First-principles data

1. Zr$_{4}$Pd$_{2}$N (Fd$\bar{3}$m): r2SCAN mass density 8.08 g/cc, formation energy with respect to competing phases 0 meV per atom, atomization energy per atom 6.12 eV atom⁻¹, DOS(E$_{F}$) 0.64 per eV per atom
2. GdAu3O6 (C2/c): r2SCAN mass density 10.19 g/cc, formation energy with respect to competing phases -11 meV per atom, atomization energy per atom 4.23 eV atom⁻¹
3. cubic antiperovskite Mg$_{3}$PN: r2SCAN mass density 2.74 g/cc, formation energy with respect to competing phases 14 meV per atom, atomization energy per atom 3.54 eV atom⁻¹
4. Pt3TiO8 (P-1): r2SCAN+U mass density 8.02 g/cc, formation energy with respect to competing phases 66 meV per atom